First-principles data

formula  symmetry  method  result
CeBi8Fe7(BO3)16  P-1  r2SCAN+U  computed band gap 0.00 eV
Ga3Al8IrO18  P21/m  HSE  magnetic moment per atom 0.00 μB per atom
HfSn3F12  P-1  r²SCAN  mass density 4.84 g/cc; decomposition energy (negative if stable) 35 meV/atom; E_coh per atom 4.68 eV atom⁻¹
B33 ZrAl(100) surface  -  r²SCAN  specific surface energy 1.88 J/m2